niobium titanium oxide (NbTi3O8) (Cmmm)
functional: PW91+U
remark: doubtful
electronic density of states near the Fermi level (within about 0.4 eV): 0.334 states/eV per atom

Pt-Ni-Cu compound PtNiCu2 (C2/m), (010) surface plane, 5.3 Å thick
functional: PET-OMat-S (machine-learned potential)
surface energy γ: 1.99 J/m^2